* SnNb2O6 (C2/c), (001) surface, ending in O over O and O: DFT-r2SCAN surface energy γ 0.79 J m⁻²
* Ba$_4$PtTi$_2$O$_{10}$ (100) surface (#64), a half-occupied layer of O termination above 2 O and Ba$_4$PtTi$_2$O$_4$: DFT-r2SCAN surface energy γ 0.98 J m⁻²